DFT results

Crystal	Symmetry	Functional	Remark	Result
CuCrTiS4	Pnma	r2SCAN meta-GGA	-	NN Cu–S separation 2.20 Å; NN Cr–S separation 2.37 Å; NN Ti–S separation 2.38 Å
La3ZrAl8	R3m	r2SCAN meta-GGA	metallic, and in good metals electrons carry most of the heat	bulk-to-shear modulus ratio 1.50; longitudinal wave speed c<sub>L</sub> 5.62 km s⁻¹; v<sub>t</sub> 3.33 km s⁻¹; mean sound speed 3.69 km s⁻¹; Θ<sub>D</sub> 397 K; κ<sub>min</sub> 0.89 W m-1 K-1
Pr3UO6Cl3	P63/m	r2SCAN shifted to the HSE06 gap	4f levels left out	photon energy hν at the 1 per micron onset of direct absorption 3.32 eV; calculated absorption threshold measured from the band-gap energy 0.30 eV; photon energy hν at the 10 per micron onset of direct absorption 4.35 eV; optical absorption coefficient for vertical transitions at a wavelength of 589 nm 0.00 per μm; ideal solar conversion efficiency of a 0.5 micron thick PV cell without phonon-assisted absorption 2.0 %
monoclinic Pd<sub>8</sub>Al<sub>2</sub>Te	C2/m, monoclinic	r2SCAN meta-GGA	-	PDOS(E<sub>F</sub>) of palladium 4d orbitals per eV per atom of Pd 0.31; PDOS(E<sub>F</sub>) of aluminum 3p orbitals per eV per atom of Al 0.38; PDOS(E<sub>F</sub>) of tellurium 5s orbitals per eV per atom of Te 0.085; PDOS(E<sub>F</sub>) of tellurium 5p orbitals per eV per atom of Te 0.56
orthorhombic Pd<sub>6</sub>Cu<sub>2</sub>Ag	Fmmm, orthorhombic	r2SCAN meta-GGA	-	real permittivity ε′ at 633 nm -12; imaginary permittivity ε″ at 633 nm 17
Y3As2S	Immm	r2SCAN meta-GGA	-	imaginary part of the interband dielectric function at 3 eV 7.6; imaginary part of the interband dielectric function at 5 eV 8.5
Pt5Ag	P4/mmm	r2SCAN meta-GGA	-	volume scaling exponent of the magnetic moment 12.7; bulk modulus −V(∂P/∂V) 224 GPa
cubic La<sub>6</sub>Sb<sub>4</sub>O<sub>12</sub>Se<sub>3</sub>	Fd-3m, cubic	r2SCAN meta-GGA	-	n(Sb 5p) per atom summed over filled states 1.6; mean energy of the filled antimony 5p states measured from the valence band edge -4.92 eV; n(O 2p) per atom summed over filled states 4.8; mean energy of the filled oxygen 2p states measured from the valence band edge -4.42 eV; n(Se 4p) per atom summed over filled states 4.8; mean energy of the filled selenium 4p states measured from the valence band edge -2.17 eV
monoclinic Ba<sub>2</sub>GeS<sub>5</sub>	Cm, monoclinic	r2SCAN+rVV10	-	m<sub>e</sub>* (10° from [001]) 0.51 m₀; electron effective mass along the b axis 1.3 m₀; effective mass of electrons at an angle of 10° to the normal of the (100) plane 2.7 m₀
orthorhombic Te	Pnnm, orthorhombic	r2SCAN+rVV10	-	average atomic basin volume of tellurium from Bader analysis 33.1 Å^3
Mg8Zn2Sn	C2/m	r2SCAN meta-GGA	-	elastic constant C<sub>11</sub> 60.8 GPa; elastic constant C<sub>12</sub> 28.0 GPa; elastic constant C<sub>13</sub> 31.5 GPa; elastic constant C<sub>22</sub> 85.0 GPa; elastic constant C<sub>23</sub> 31.2 GPa; elastic constant C<sub>33</sub> 81.6 GPa
orthorhombic Sr<sub>2</sub>CuPdO<sub>5</sub>	Cmc2<sub>1</sub>, orthorhombic	r2SCAN meta-GGA	-	formation energy -1.71 eV atom⁻¹